Computed values

Co2Ta (P-1) by DFT-PBEsol -> magnetic moment 0.06 μB/atom